Computed values

gaseous HfF4(PMe3), name: tetrafluoro(trimethylphosphine)hafnium
functional: ωB97M-V//ωB97X-D3(BJ)
remark: the ion is at best metastable
r_rms (added-electron orbital, anion at its optimized geometry): 2.3 Å

gaseous AlMe2(OMe), name: methoxodimethylaluminium
functional: ωB97M-V//ωB97X-D3(BJ)
remark: the ion is at best metastable
r_rms (added-electron orbital, anion at its optimized geometry): 2.6 Å

gaseous CoH(CO)3, name: tricarbonylhydridocobalt
functional: ωB97M-V//ωB97X-D3(BJ)
r_rms (added-electron orbital, anion at its optimized geometry): 1.8 Å

gaseous Te(vinyl)2, name: divinyltellurium
functional: ωB97M-V//ωB97X-D3(BJ)
remark: the ion is at best metastable
r_rms (added-electron orbital, anion at its optimized geometry): 2.3 Å